r2SCAN+rVV10 gives the reaction EtI → I* + C2H5* (EtI = iodoethane) on amorphous Al2O3 with 7.2 OH per nm² (1.11 nm² cell) (remark: one patch of a glass that a learned potential made; other bonds change too; the slab has a lower form) a C-O distance at the transition state (a bond that the reaction forms) of 2.04 Å, a I-Al distance at the transition state (a bond that the reaction forms) of 4.70 Å, a C-I distance at the transition state (a bond that the reaction breaks) of 2.92 Å and a lower bound on the transition state's imaginary frequency of 326 cm-1.
r2SCAN+rVV10 gives the reaction O-AlMe(OiPr)* + O3 → O-AlMe(OCMe2-OOOH)* (oxidant's insertion; following O-H* + AlMe2(OiPr) → O-AlMe(OiPr)* + CH4; the grafted Al is bonded to one O and one OH of the surface) on α-cristobalite SiO2(101) with single silanols (one OH per surface Si) at 4.9 per nm² (slab model with a 1.63 nm² lateral cell) (remark: the saddle covers only part of the step) a C-O distance at the transition state (a bond that the reaction forms) of 3.48 Å, a H-O distance at the transition state (a bond that the reaction forms) of 1.29 Å, a C-H distance at the transition state (a bond that the reaction breaks) of 1.27 Å and a lower bound on the transition state's imaginary frequency of 776 cm-1.
r2SCAN+rVV10 gives the reaction Ru(chd)(CO)3 → RuC9H8O3* (in which its C bonds to the surface's O; Ru(chd)(CO)3 = tricarbonyl(1,3-cyclohexadiene)ruthenium) on hydroxylated monoclinic ZrO2(-111), with 4.5 bridging OH per nm² (1.33 nm² cell) a C-O distance at the transition state (a bond that the reaction forms) of 1.91 Å and a lower bound on the transition state's imaginary frequency of 262 cm-1.
r2SCAN+rVV10 predicts that the reaction CHO2* → CHO* + O* at a full inhibitor layer of HCOOH (bound by HCOOH → CHO2* + ½ H2; 7.2 per nm²) on bare molybdenum(110) (1.54 nm² of surface per supercell) has a C-O distance at the transition state (a bond that the reaction breaks) of 1.96 Å and a lower bound on the transition state's imaginary frequency of 316 cm-1.
r2SCAN+rVV10 predicts that the reaction C2H3O2* → C2H3O* + O* at a full inhibitor layer of acetic acid (bound by AcOH → C2H3O2* + ½ H2; 6.7 per nm²) on bare Cu(111) (1.48 nm² cell) has a C-O distance at the transition state (a bond that the reaction breaks) of 2.02 Å and a lower bound on the transition state's imaginary frequency of 293 cm-1.